Simulation summary

AM05 run on BaZnInSn (R3m) finished: computed bandgap = 0.00 eV
PBEsol run on AgSeO3 (P2_1/m), biaxially strained by +4.5% in the (001) plane finished: frequency of the lowest Γ-point optical mode (negative values denote imaginary frequencies) = -233.3 cm^-1
r2SCAN run on Heusler Ru2MnGa (Fm-3m) (remark: not the ground state) finished: net magnetic moment μ = 0.55 Bohr magnetons per atom
PBEsol run on TaTi3C4 (Pm-3m) finished: electron-phonon resistivity at 300 K = 14.1 uOhm cm
r2SCAN+D3(BJ)-ATM run on Sr2ZnO2Br2 (C2/m) finished: ε(0) = 10.3
PBEsol run on HfTaTi2N4 (I4/mmm) finished: computed bandgap = 0.00 eV
PET-MAD-S 1.6 (machine-learned potential) run on In3Al2Sb2As3 (R3m) finished: volume per atom = 28.7 A^3/atom
LDA run on CH4 (I-43m) finished: computed lowest direct bandgap = 7.592 eV